Calculated properties

Ga3InAl2As2Sb4 [C2, No. 5] by r²SCAN (remark: doubtful: the cell and its end members may not have kept one structure) → energy of mixing from In3Ga3As2Sb4 and Al3Ga3As2Sb4 in the C222 structure 6.770 meV/atom
Ga3In2AlAs2Sb4 [C222, No. 21] by HSE06 (remark: doubtful: the cell and its end members may not have kept one structure) → energy of mixing from In3Ga3As2Sb4 and Al3Ga3As2Sb4 in the C222 structure 8.853 meV/atom